* Si dangling bond (backed by one Ge, one O and one Si) with added Cl near the interface of SiO2 on Si0.5Ge0.5(001) strained to Si, d_int = 0.7 Å (in Si0.5Ge0.5, from interface #2): HSE06 (remark: one site in one model; shallow levels aren't counted; a lower structure may be missing) stable charge across the gap of Si0.5Ge0.5 0.00 e
* fluorinated m-HfO2(-111) slab with 18.3 F atoms per nm² of surface, intact adsorbed WF6, adsorption density 0.76 nm⁻²: r2SCAN on r2SCAN+rVV10 geometries (remark: the surface is metastable, as it has a lower form; a bond of the surface opens) shift of the vacuum level by the adsorbate (relative to the adsorbate-free surface) -0.53 eV
* rocksalt MgO, Zr substituting for Mg (Zr_{Mg}), charge state +1, 1 unpaired electron, free-carrier scattering neglected, defect concentration 1 × 10²⁰ cm⁻³: HSE06 (partly with r2SCAN force constants) + T-matrix and Boltzmann transport (remark: the same calculation in r2SCAN missed its lab check on dopants that give free carriers; the defect's scattering is probably a little low; leaves out scattering by the defect's spin or reorientation) mean phonon-defect scattering rate (2 THz) 0.95 ns⁻¹, mean phonon-defect scattering rate (3 THz) 5.4 ns⁻¹, mean phonon-defect scattering rate (4 THz) 29 ns⁻¹, mean phonon-defect scattering rate (6 THz) 180 ns⁻¹, mean phonon-defect scattering rate (8 THz) 89 ns⁻¹, mean phonon-defect scattering rate (12 THz) 170 ns⁻¹
* ZrN (Fm-3m), Fe on N's site, rich limits set by the pure elements or spontaneous vacancies, ignoring other compounds: r2SCAN (remark: not checked against measurements) solution energy (Zr-rich, Fe from bulk Fe) 3.03 eV, solution energy (N-rich, Fe from bulk Fe) 5.24 eV
* bixbyite In2O3 (Ia-3), Sn on In's site next to Zn on In's site, charge +1, spin 1/2, on the In site with 6 O at a mean 2.19 Å and the In site with 6 O at a mean 2.19 Å, about C1 symmetry, nucleus: In with 6 O at 2.12 to 2.29 Å, 4.79 Å from the atom with the most spin: HSE06 (remark: a lower, rearranged state exists; the isotropic part lacks core polarization) principal ¹¹⁵In hyperfine value (smallest in size) -40.5 MHz, principal ¹¹⁵In hyperfine value (middle in size) -44.8 MHz, principal ¹¹⁵In hyperfine value (largest in size) -45.0 MHz
* amorphous In-Ga-Zn-O (In:Ga:Zn = 1:4:1), Ga atom (bonded to 4 O; 3.74 Å from the defect) at an O vacancy holding one H (charge +1; as H on metal; the missing O was bonded to 1 In, 1 Ga and 1 Zn; nearest metals Ga at 1.9 Å, In at 2.2 Å, Zn at 2.2 Å, Ga at 3.4 Å and Ga at 3.6 Å): r2SCAN (remark: such values missed their lab check; a learned potential made the glass) quadrupole coupling C_Q of ⁷¹Ga -11.8 MHz, field-gradient asymmetry η 0.38
* the reaction SiCl3CH3* → CH3* + SiCl3* on Si/Ti-terminated C54-TiSi2(131) (axes a < b < c): RPBE//rev-vdW-DF2 (remark: the path may rise further; only an estimate, as no saddle converged; further bonds break past the saddle) activation barrier from the adsorbed reactant 0.91 eV, energy of the transition state relative to the gas-phase reactant 0.95 eV
* ordered Hf0.5Zr0.5O2 (Pc), Au substituting for Hf (Au_{Hf}), spin-polarized, total moment 1 μB at charge state -4 and 0 μB at charge state -5, not the lowest-energy structure but a metastable one at charge state -4: HISS (remark: one charge is never the lowest (negative U); it has rearranged away from the named sites; an unsure charge correction; such values missed their lab check) relaxation energy (charge -4, from the geometry of charge -5) 1.13 eV, Huang Rhys factor (charge -4, from the geometry of charge -5) 45, effective phonon energy (charge -4, along the -4/-5 configuration coordinate) 20 meV, relaxation energy (charge -5, from the geometry of charge -4) 1.19 eV, Huang Rhys factor (charge -5, from the geometry of charge -4) 45, effective phonon energy (charge -5, along the -4/-5 configuration coordinate) 22 meV
* YF3(010) with one added YF3 unit, reaction Y(CH3)* + 2 F* → YF2(CH3)(g) at the added Y atom (originally bonded to 6 F), 1.66 nm² cell: rev-vdW-DF2//r2SCAN+rVV10 (remark: not checked against measurements) desorption energy of the etch product 2.92 eV
* rutile SnO2 (P42/mnm), Re on Sn's site, net spin 0 μB at charge +3 and 1 μB at charge +2: HISS mass-weighted displacement ΔQ between the charge states (+3/+2) 2.41 amu^½ Å, largest displacement of an atom between the charge states (+3/+2) 0.11 Å
* oxygen-vacancy–hydrogen complex near the interface of an amorphous Al2O3 film on amorphous SiO2, in the amorphous Al2O3, 0.5 Å away from interface 2: HSE06 (remark: one site in one model) net spin moment (charge state 0) 1 μB, length of the H atom's shortest bond, to Al (charge state 0) 1.618 Å, intrinsic atomic orbital (IAO) charge of the H atom (charge state 0) -0.25 e, largest Hirshfeld spin of one atom, on Al (charge state 0) 0.35 μB
* pristine β-Si3N4(0001), C atom (in C2H5Ga; bonded to 3 H and C) of reacted GaEt3 (split into C2H5Ga (on N) and 2 × C2H5 (on Si)), adsorption density 0.67 nm⁻²: r2SCAN ΔSCF on r2SCAN+rVV10 geometries (remark: not checked against measurements; the surface is metastable, as it has a lower form; other products may be lower) core-level C 1s binding-energy shift (relative to C bonded to 3 H and C in gaseous GaEt3) 0.94 eV, initial-state part of the C 1s shift (relative to C bonded to 3 H and C in gaseous GaEt3) 2.68 eV, final-state (screening) part of the C 1s shift (relative to C bonded to 3 H and C in gaseous GaEt3) -1.74 eV